Calculated properties

DFT (r2SCAN) run on Br6MnNa2V in R3 finished: largest atom-resolved magnetic moment = 4.50 μ_B, μ0M = 0.09 T, energy advantage of parallel spin alignment over the best alternative arrangement = -1.7 meV per magnetic atom
DFT (r2SCAN) run on chalcopyrite As2BeSi in I-42d finished: volumetric mass density = 4.10 g cm⁻³, energy relative to competing phases = -118 meV per atom, atomisation energy per atom = 3.85 eV atom⁻¹
DFT (PBE) run on Sc3Ti2GeSi4 in Cmcm finished: average volume per atom = 17 Å³/atom
r2SCAN+rVV10 run on NiSeTa4 in P4/nmm, no spin finished: E_f = -0.2 eV atom⁻¹
the RPA on formation and cohesion (on PBEsol's orbitals) run on Co2Si-type Pd2Sn (remark: from white Sn) finished: E_f (RPA) = -0.63 eV atom⁻¹
hybrid DFT (HSE06) run on Hf3Se6Te in P21/m finished: theoretical VBM–CBM gap = 0.8 eV
a test of r2SCAN's magnetic order (no splitting calculated) run on CuF4Sr in Cmc21 finished: HSE06 mean altermagnetic band splitting = 0.000 eV
DFT (r2SCAN) run on Cs3Pb3SrTl in C2/m finished: theoretical VBM–CBM gap = 0.8 eV